Computed values

| Crystal | Space group | System | Theory | Mean nearest-neighbour distance [Å] | Separation of the film's two opposite outermost atomic planes [Å] | Minimum distance between any two atoms [Å] |
|---|---|---|---|---|---|---|
| trigonal Ag3ZnAl6 | P-3m1 | (10-10) slab, 5.1 Å film | DFT (PBEsol) | 2.582 | 4.585 | 2.553 |